Relaxed structures from a DFT study of H at the Σ3 (112)[1-10] symmetric tilt grain boundary (coherent twin) in bcc W

They can include metastable forms and reference structures, such as a clean host or a free molecule. Learned potentials proposed many of the starting structures, and made any amorphous part.

A bicrystal and its third vector (HW120), relaxed in r2SCAN:
121
Lattice="8.9633 0 0 4.4816 8.2333 0.0001 0 0.0004 26.0897" pbc="T T T"
W 4.483 0.482 0
W 8.964 0.482 0
W 4.483 3.228 0
W 8.964 3.228 0
W 4.483 5.972 0
W 8.964 5.972 0
W 2.242 2.29 1.371
W 6.723 2.29 1.372
W 6.723 5.035 1.372
W 11.205 5.035 1.372
W 6.724 7.78 1.372
W 11.205 7.78 1.372
W 4.482 1.381 2.634
W 8.965 1.381 2.634
W 4.483 4.125 2.634
W 8.964 4.125 2.634
W 4.483 6.87 2.633
W 8.964 6.87 2.633
W 6.723 0.45 3.932
W 2.242 0.45 3.932
W 2.242 3.195 3.933
W 6.724 3.194 3.932
W 6.723 5.939 3.932
W 11.205 5.939 3.933
W 4.483 2.282 5.221
W 8.964 2.282 5.221
W 4.483 5.027 5.221
W 8.965 5.027 5.22
W 4.483 7.771 5.22
W 8.964 7.771 5.22
W 2.242 1.372 6.518
W 6.723 1.372 6.518
W 2.242 4.117 6.519
W 6.724 4.116 6.518
W 6.724 6.86 6.518
W 11.205 6.861 6.518
W 4.483 0.461 7.817
W 8.964 0.461 7.816
W 4.482 3.205 7.817
W 8.965 3.205 7.816
W 4.482 5.949 7.817
W 8.965 5.949 7.816
W 2.242 2.296 9.102
W 6.723 2.292 9.104
W 6.724 5.035 9.1
W 11.205 5.04 9.106
W 6.723 7.781 9.101
W 11.206 7.782 9.106
W 4.485 1.364 10.405
W 8.962 1.366 10.403
W 4.483 4.107 10.406
W 8.964 4.107 10.406
W 4.484 6.854 10.405
W 8.965 6.853 10.402
W 2.238 0.489 11.641
W 6.721 5.917 11.648
W 6.725 0.451 11.671
W 2.242 3.206 11.668
W 6.724 3.189 11.672
W 11.206 5.941 11.669
W 4.478 2.264 13.045
W 8.97 2.261 13.045
W 4.48 4.999 13.045
W 8.972 4.99 13.045
H 6.958 7.377 13.045
W 4.473 7.749 13.044
W 8.981 7.74 13.045
W 2.238 0.49 14.448
W 6.725 0.452 14.418
W 2.242 3.207 14.422
W 6.724 3.189 14.418
W 6.721 5.917 14.442
W 11.206 5.941 14.421
W 4.485 1.365 15.684
W 8.962 1.366 15.687
W 4.483 4.108 15.683
W 8.964 4.108 15.684
W 4.484 6.855 15.684
W 8.965 6.853 15.687
W 2.242 2.297 16.987
W 6.723 2.293 16.985
W 6.724 5.035 16.989
W 11.205 5.041 16.983
W 6.723 7.781 16.988
W 11.205 7.783 16.983
W 4.483 0.462 18.272
W 8.964 0.462 18.273
W 4.482 3.206 18.272
W 8.965 3.206 18.273
W 4.482 5.95 18.273
W 8.965 5.95 18.273
W 2.242 1.372 19.571
W 6.723 1.373 19.571
W 2.242 4.117 19.571
W 6.724 4.116 19.571
W 6.724 6.861 19.571
W 11.205 6.862 19.571
W 4.483 2.283 20.868
W 8.964 2.283 20.869
W 4.483 5.028 20.869
W 8.965 5.028 20.869
W 4.483 7.772 20.869
W 8.964 7.772 20.869
W 2.242 0.451 22.157
W 6.723 0.45 22.157
W 2.242 3.195 22.156
W 6.723 3.195 22.157
W 6.723 5.939 22.157
W 11.205 5.939 22.157
W 4.482 1.382 23.455
W 8.965 1.382 23.455
W 4.483 4.125 23.456
W 8.964 4.125 23.456
W 4.483 6.87 23.456
W 8.964 6.87 23.456
W 2.242 2.291 24.718
W 6.723 2.291 24.718
W 6.723 5.036 24.717
W 11.205 5.036 24.718
W 6.724 7.781 24.718
W 11.205 7.78 24.717

A bicrystal and its third vector (HW60), relaxed in r2SCAN:
61
Lattice="4.4816 2.7444 0 -4.4816 5.4888 0 0 0 26.0855" pbc="T T T"
W 0 0.482 0
W 0.001 3.226 0
W 0.001 5.971 0
W 2.242 2.292 1.371
W -2.24 5.036 1.372
W 2.242 5.036 1.372
W 0.001 1.382 2.632
W 0.001 4.127 2.632
W 0.001 6.872 2.632
W -2.241 3.196 3.929
W 2.241 3.195 3.929
W -2.24 5.94 3.929
W 0.001 2.284 5.216
W 0 5.028 5.216
W 0.001 7.773 5.217
W 2.241 1.373 6.514
W -2.24 4.118 6.513
W 2.241 4.118 6.512
W 0.001 0.461 7.811
W 0 3.205 7.81
W 0.001 5.951 7.811
W 2.241 2.296 9.097
W -2.239 5.038 9.096
W 2.241 5.037 9.094
W -0.002 1.367 10.398
W 0.001 4.109 10.395
W 0.004 6.856 10.398
W -2.245 3.174 11.645
W -2.243 5.977 11.637
W 2.244 3.2 11.666
W 0.01 2.252 13.043
H -2.008 4.637 13.043
W 0.014 4.993 13.043
W -0.013 7.756 13.043
W -2.245 3.174 14.442
W 2.244 3.2 14.421
W -2.243 5.977 14.45
W -0.002 1.367 15.689
W 0.001 4.109 15.691
W 0.004 6.856 15.688
W 2.241 2.296 16.989
W -2.239 5.038 16.99
W 2.241 5.037 16.992
W 0.001 0.461 18.275
W 0 3.205 18.276
W 0.001 5.951 18.275
W 2.241 1.373 19.572
W -2.24 4.118 19.573
W 2.241 4.118 19.574
W 0.001 2.284 20.87
W 0 5.028 20.87
W 0.001 7.773 20.87
W -2.24 3.196 22.157
W 2.241 3.196 22.157
W -2.24 5.941 22.158
W 0.001 1.382 23.454
W 0.001 4.127 23.454
W 0.001 6.872 23.454
W 2.242 2.292 24.715
W -2.24 5.036 24.715
W 2.242 5.036 24.715

A bicrystal and its third vector (HW20), relaxed in r2SCAN:
21
Lattice="4.4816 0 0 0 2.7444 0.0002 0.0001 0.0022 26.1596" pbc="T T T"
W 4.48 0.483 0
W 2.24 2.294 1.371
W 4.48 1.384 2.633
W 2.239 0.454 3.932
W 4.48 2.286 5.221
W 2.239 1.376 6.518
W 4.479 0.463 7.816
W 2.238 2.295 9.098
W 4.481 1.378 10.408
W 2.234 0.472 11.64
H 2.501 1.898 13.08
W 0.012 2.225 13.08
W 2.234 0.471 14.519
W 4.481 1.377 15.751
W 2.238 2.293 17.061
W 4.479 0.461 18.344
W 2.239 1.374 19.641
W 4.48 2.285 20.939
W 2.239 0.452 22.227
W 4.48 1.383 23.526
W 2.24 2.293 24.788
